[r²SCAN] La3ZrN4 (Cmmm): Fermi-level density of states = 0.19 per eV per atom
[r²SCAN] MgZr2 (Cmcm, #63): width of the hyperbolic frequency range = 0.00 eV, average interband dielectric loss factor ε″ over the 800–2500 nm band = 46
[r²SCAN+SOC] RbCuHfSe2S (Cmcm, #63): VB spin splitting = 0.00 meV, α (VB spin splitting) = 0.00 eV Å, magnitude of the conduction-band spin splitting = 0.00 meV, conduction-band spin-splitting coefficient α = 0.00 eV Å
[r²SCAN] ScRhZn2 (I4/mmm, #139): interband contribution to ε2 at 3 eV = 22, interband contribution to ε2 at 5 eV = 5.9
[r²SCAN] Sc6Ir2Ga (Immm, #71): n(Ga 4p) per atom summed over filled states = 2.9, DOS-weighted average of E − EF over occupied Ga 4p states = -1.97 eV
[r²SCAN] Ba2Zn5Si3 (P4mm, #99): unscreened intraband plasma energy = 3.61 eV, minimum unscreened plasma energy over polarizations = 2.11 eV, energy of the lowest-lying plasmon = 12.18 eV, solar energy absorption of an opaque layer = 47 %, luminous transmittance of a 10 nm thick film = 21 %, width of the hyperbolic frequency range = 0.00 eV
[r²SCAN+U] V2O3F (Cmcm): fractional change in magnetic moment per fractional change in volume = 0.20, B = 115 GPa
[r²SCAN+rVV10] C11H12N4S2 (P-1, #2): average atomic basin volume of carbon from Bader analysis = 9.9 Å^3, average atomic basin volume of hydrogen from Bader analysis = 6.3 Å^3, average atomic basin volume of nitrogen from Bader analysis = 13.0 Å^3, average atomic basin volume of sulfur from Bader analysis = 26.9 Å^3
[r²SCAN] Mg5In6Sn (Immm, #71), Sn-119 Moessbauer spectrometry: isomer shift (IS) at the Sn site relative to CaSnO3 or SnO2 = 2.70 mm/s, ΔEQ(Sn) = -0.58 mm/s, EFG tensor eigenvalue Vzz for Sn = 6.86 ×10²¹ V/m², Sn-site field-gradient asymmetry parameter = 0.36
[r²SCAN+rVV10] C3H12Ag2Br2N6S3 (P2/c, #13): mh* along a = 0.85 mₑ, hole effective mass along the b axis = 2.5 mₑ, hole effective mass perpendicular to the ab plane = 44 mₑ
[r²SCAN] Sc6RhAs2 (P-62m, #189): E_f = -0.97 eV per atom
[r²SCAN] CeYAsO2 (I4mm): conduction-band effective mass = 12.00 mₑ